Simulation summary

C hopping along Si⁰-Si³⁺-O at a Si(110)/SiO2 interface, model A (entry 62: Si-Si 2.34 Å, Si-O-Si 150°) at -3.5% strain was studied in HSE06 (VASP, on a learned potential's structure), where its migration barrier equals 4.00 eV.